Simulation summary

Formula  Symmetry  Method  Maximum sphere-projected spin moment [μ_B]
Cs2CrH5 (cesium chromium hydride)  P4/mmm  r²SCAN  2.23
La2NiSnO6 (lanthanum nickel tin oxide)  R-3  r2SCAN+U  1.70